Computed values

At the LAK on r2SCAN geometries level, an O atom (bonded to 1 In and 2 Ga; to 1 In and 3 Ga without the defect; 2.12 Å from the defect) at an O vacancy holding one H (charge +1; as H on metal; the missing O was bonded to 1 In, 1 Ga and 2 Zn; nearest metals Zn at 1.9 Å, Zn at 1.9 Å, In at 2.2 Å, Ga at 2.5 Å and Ga at 3.6 Å) in non-crystalline In–Ga–Zn oxide with [In]:[Ga]:[Zn] = 1:4:1 (remark: such values missed their lab check; a learned potential made the glass) shows a ¹⁷O QCC (C_Q) of 5.08 MHz.
At the LAK on r2SCAN geometries level, an O atom (bonded to 4 In; 2.80 Å from the defect) at interstitial H (charge +1; as a hydroxyl; nearest metals In at 2.5 Å, In at 2.6 Å, In at 2.7 Å, In at 2.7 Å and Ga at 3.2 Å) in amorphous In-Ga oxide (In:Ga = 2:1) (remark: such values missed their lab check; a learned potential made the glass) shows a ¹⁷O QCC (C_Q) of 1.83 MHz.
At the DFT-r2SCAN level, an O atom (bonded to 3 In and 1 Zn; 3.78 Å from the defect) at interstitial H (charge +1; as a hydroxyl; nearest metals In at 2.5 Å, Zn at 2.5 Å, Zn at 2.8 Å, In at 2.9 Å and In at 3.0 Å) in non-crystalline In–Ga–Zn oxide with [In]:[Ga]:[Zn] = 3:2:1 (remark: such values missed their lab check; a learned potential made the glass) shows a ¹⁷O QCC (C_Q) of 2.81 MHz and an asymmetry parameter of the nuclear quadrupole interaction of 0.32.
At the LAK on r2SCAN geometries level, an O atom (bonded to 1 In and 2 Ga; 3.75 Å from the defect) at an O vacancy (charge +2; the missing O was bonded to 3 Ga; nearest metals Ga at 2.2 Å, Ga at 2.3 Å, Ga at 2.3 Å, Ga at 3.4 Å and In at 3.4 Å) in amorphous indium-gallium oxide (1:5 In:Ga) (remark: such values missed their lab check; a learned potential made the glass) shows a ¹⁷O QCC (C_Q) of 5.62 MHz.
At the LAK on r2SCAN geometries level, an O atom (bonded to 2 Ga and 2 Zn; 3.73 Å from the defect) at interstitial H (charge +1; as a hydroxyl; nearest metals Ga at 2.4 Å, Zn at 2.6 Å, Ga at 3.2 Å, Zn at 3.4 Å and Zn at 3.6 Å) in amorphous Ga-Zn oxide (Ga:Zn = 1:1) (remark: such values missed their lab check; a learned potential made the glass; includes a lasting rearrangement of the glass) shows a ¹⁷O QCC (C_Q) of 3.05 MHz.
At the LAK on r2SCAN geometries level, an O atom (bonded to 2 Ga and 1 Zn; 2.64 Å from the defect) at an O vacancy (charge 0; the missing O was bonded to 2 In and 1 Ga; nearest metals In at 1.6 Å, Ga at 1.7 Å, In at 2.2 Å, In at 3.1 Å and Zn at 3.5 Å) in non-crystalline In–Ga–Zn oxide with [In]:[Ga]:[Zn] = 3:1:1 (remark: such values missed their lab check; a learned potential made the glass) shows a ¹⁷O QCC (C_Q) of 5.41 MHz.
At the LAK on r2SCAN geometries level, an O atom (bonded to 3 In; 2.18 Å from the defect) at an O vacancy (charge +2; the missing O was bonded to 2 In, 1 Ga and 1 Zn; nearest metals In at 2.1 Å, Ga at 2.2 Å, In at 2.3 Å, Zn at 2.6 Å and In at 3.2 Å) in non-crystalline In–Ga–Zn oxide with [In]:[Ga]:[Zn] = 2:3:1 (remark: such values missed their lab check; a learned potential made the glass) shows a ¹⁷O QCC (C_Q) of 5.92 MHz.
According to HSE06 on r2SCAN geometries, an O atom (bonded to 4 In; 3.79 Å from the defect) at interstitial H (charge -1; as H on metal; nearest metals In at 2.1 Å, In at 2.2 Å, In at 2.4 Å, In at 2.5 Å and In at 3.2 Å) in glassy In2O3 (remark: such values missed their lab check; a learned potential made the glass; usually not the lowest form at this charge; includes a lasting rearrangement of the glass) has a ¹⁷O QCC (C_Q) of -2.68 MHz.